With r²SCAN+U, we obtain for GaVO3 (Pnma) an effective density of valence states at 300 K of 2.3e+20 per cm³, a distance to the next valence band of its spin of 0.00 eV and a distance to the valence top of the other spin of 1.66 eV.
Calculations on Cs$_2$MgPu$_2$S$_6$ (C2/m) with r²SCAN+rVV10 yield an effective density of valence states at 300 K of 9.8e+19 per cm³, a distance to the next valence band of its spin of 0.23 eV and a distance to the valence top of the other spin of 0.82 eV.
Calculations on NaPuO3 (Pnma) with r²SCAN yield an effective density of valence states at 300 K of 5.8e+19 per cm³, a distance to the next valence band of its spin of 0.06 eV and a distance to the valence top of the other spin of 1.31 eV.
With r²SCAN, we obtain for ZnRh$_5$S$_8$ (F$\bar{4}$3m) an effective density of valence states at 300 K of 6e+20 per cm³, a distance to the next valence band of its spin of 0.00 eV and a distance to the valence top of the other spin of 0.18 eV.
Calculations on InPaI6 (C2/m) with r²SCAN+rVV10 yield an effective density of valence states at 300 K of 6.7e+19 per cm³ and a distance to the next valence band of 0.72 eV.
With r²SCAN+rVV10, we obtain for Na3AcNp2Te6 (C2/m) an effective density of valence states at 300 K of 1e+19 per cm³, a distance to the next valence band of its spin of 0.13 eV and a distance to the valence top of the other spin of 0.96 eV.
Calculations on FeV$_5$(PO$_4$)$_6$ (P1) with r²SCAN+U yield an effective density of valence states at 300 K of 9.9e+20 per cm³, a distance to the next valence band of its spin of 0.06 eV and a distance to the valence top of the other spin of 0.08 eV.
Calculations on CrPaS$_4$ (C2/c) with r²SCAN yield an effective density of valence states at 300 K of 7.9e+19 per cm³, a distance to the next valence band of its spin of 0.05 eV and a distance to the valence top of the other spin of 0.33 eV.
Calculations on Ca2FeReO6 (P21/c) with r²SCAN+U yield an effective density of valence states at 300 K of 1.2e+20 per cm³, a distance to the next valence band of its spin of 0.00 eV and a distance to the valence top of the other spin of 1.37 eV.
Calculations on Gd$_3$Y$_5$O$_{12}$ (P1) with r²SCAN yield an effective density of valence states at 300 K of 2.7e+20 per cm³, a distance to the next valence band of its spin of 0.00 eV and a distance to the valence top of the other spin of 0.09 eV.
With r²SCAN+U, we obtain for MnCrO4 (Cmcm) an effective density of valence states at 300 K of 4.2e+19 per cm³, a distance to the next valence band of its spin of 0.22 eV and a distance to the valence top of the other spin of 1.92 eV.
Calculations on LaAu$_2$(SO$_4$)$_4$ (C2/m) with r²SCAN yield an effective density of valence states at 300 K of 1.8e+20 per cm³, a distance to the next valence band of its spin of 1.39 eV and a distance to the valence top of the other spin of 1.43 eV.
With r²SCAN+U, we obtain for Pb$_2$MnAlO$_2$(BO$_3$)$_2$ (P2$_1$/c) an effective density of valence states at 300 K of 6.5e+19 per cm³, a distance to the next valence band of its spin of 0.45 eV and a distance to the valence top of the other spin of 0.97 eV.
With r²SCAN+U+rVV10, we obtain for Tl$_2$VBr$_6$ (C2/m) an effective density of valence states at 300 K of 2.9e+20 per cm³, a distance to the next valence band of its spin of 0.00 eV and a distance to the valence top of the other spin of 0.04 eV.
With r²SCAN+U, we obtain for MnGa$_4$O$_8$ (C2/m) an effective density of valence states at 300 K of 5.1e+20 per cm³, a distance to the next valence band of its spin of 0.18 eV and a distance to the valence top of the other spin of 0.01 eV.
With r²SCAN+rVV10, we obtain for Cs2Sc2US6 (C2/m) an effective density of valence states at 300 K of 7.9e+20 per cm³, a distance to the next valence band of its spin of 0.00 eV and a distance to the valence top of the other spin of 1.38 eV.
With r²SCAN+U, we obtain for Cs$_2$GeVF$_6$ (Fm$\bar{3}$m) an effective density of valence states at 300 K of 3.6e+21 per cm³, a distance to the next valence band of its spin of 0.00 eV and a distance to the valence top of the other spin of 2.61 eV.
With r²SCAN, we obtain for BaCuRuF$_7$ (Cc) an effective density of valence states at 300 K of 1.4e+21 per cm³, a distance to the next valence band of its spin of 0.00 eV and a distance to the valence top of the other spin of 0.41 eV.
With r²SCAN+rVV10, we obtain for KOsONCl$_5$ (P2$_1$/m) an effective density of valence states at 300 K of 7.1e+20 per cm³ and a distance to the next valence band of its spin of 0.00 eV.
With r²SCAN, we obtain for Cs$_2$RbPu$_3$F$_{12}$ (R$\bar{3}$m) an effective density of valence states at 300 K of 2e+21 per cm³ and a distance to the next valence band of its spin of 0.00 eV.
With r²SCAN+rVV10, we obtain for Fr$_2$KGdI$_6$ (Fm$\bar{3}$m) an effective density of valence states at 300 K of 3.5e+20 per cm³, a distance to the next valence band of its spin of 0.00 eV and a distance to the valence top of the other spin of 0.01 eV.
With r²SCAN, we obtain for SrCu$_2$CdF$_8$ (I$\bar{4}$) an effective density of valence states at 300 K of 2.3e+21 per cm³, a distance to the next valence band of its spin of 0.00 eV and a distance to the valence top of the other spin of 0.28 eV.
With r²SCAN+U, we obtain for ordered Ba$_{0.25}$Sr$_{0.75}$CoO$_3$ (P1) an effective density of valence states at 300 K of 1.3e+20 per cm³, a distance to the next valence band of its spin of 0.11 eV and a distance to the valence top of the other spin of 0.10 eV.
Calculations on Rb2MnFeH6 (P-3m1) with r²SCAN yield an effective density of valence states at 300 K of 8.4e+20 per cm³, a distance to the next valence band of its spin of 0.00 eV and a distance to the valence top of the other spin of 0.20 eV.